[r2SCAN on HSE06 geometries] wurtzite AlN [P63mc], As on N's site, charge +3, spin 1/2, about C1 symmetry: spin population summed over all Al atoms = 0.14 electrons, spin population summed over all As atoms = 0.48 electrons, spin population summed over all N atoms = 0.38 electrons
[r2SCAN on HSE06 geometries] alpha-Al2O3 [R-3c], C on O's site, charge 0, spin 1, about C2 symmetry: spin population summed over all Al atoms = 0.19 electrons, spin population summed over all C atoms = 1.43 electrons, spin population summed over all O atoms = 0.39 electrons